formula & system & functional & remark & result \\
\hline
wurtzite Al$_{0.67}$Sc$_{0.33}$N(0001) thin-film capacitor with its top and bottom V(001) electrodes shorted together & 8 cation planes thick, ordered alloy with zigzag chains of the rarer cation, bcc V strained to fit the film, single domain, at the interface that the polarization points away from & r²SCAN+rVV10 & not checked against measurements; the electrode is strained by up to 5.4%; an interface reacted & interface distance d from the film's terminal cations to the electrode's first atomic layer 2.32 angstrom; rumpling of the electrode's first atomic plane 0.40 angstrom; net charge of the nearer electrode half by Bader partitioning, normalised to interface area 7.84 e/nm²; ⟨q$_{Bader}$⟩ of the film's outermost N atoms -1.97 e; largest outward offset of the film's N from its terminal cation layer 2.23 angstrom \\
shorted FeCAP made of (001)-oriented Pca21 Hf$_{0.5}$Zr$_{0.5}$O$_{2}$ and (111)-oriented, titanium-terminated TiN electrodes & 8 cation planes thick, ordered alloy, rock-salt TiN strained to fit the film, abrupt single-domain model, polarization counted from cubic fluorite, at the interface that the polarization points away from & r²SCAN+rVV10 & not checked against measurements; the film became distorted at an interface & interface distance d from the film's terminal cations to the electrode's first atomic layer 2.76 angstrom; rumpling of the electrode's first atomic plane 0.17 angstrom; net charge of the nearer electrode half by Bader partitioning, normalised to interface area 6.10 e/nm²; ⟨q$_{Bader}$⟩ of the film's outermost O atoms -1.40 e; largest outward offset of the film's O from its terminal cation layer 1.67 angstrom \\